* substitutional hydrogen on an oxygen site, H_O, in amorphous indium gallium zinc oxide (In:Ga:Zn = 3:2:1): HISS (remark: a learned potential made the glass; not checked against measurements) standard deviation over sites of the reaction energy per H of filling the vacancy from H2 gas (charge 0 when empty and +1 when filled, Fermi level at the conduction band minimum) 0.39 eV, standard deviation over sites of the reaction energy per H of filling the vacancy from H2 gas (charge +2 when empty and +1 when filled, Fermi level at the conduction band minimum) 0.35 eV